First-principles data

Crystal	Space group	Theory	Formation energy [eV/atom]
rhombohedral La4Ni13Br	#166	DFT-r2SCAN	-0.36